Simulation summary

Crystal, Symmetry, Functional, Remark, Mixing energy relative to Co4N and Zn4N in the Pm-3m structure [meV atom⁻¹]
ZnCo3N, Pm-3m, RPA@PBEsol, doubtful: it includes the strain energy of another functional's geometry, -179.2
Co2Zn2N, "P4/mmm, No. 123", RPA@PBEsol, doubtful: it includes the strain energy of another functional's geometry, -52.09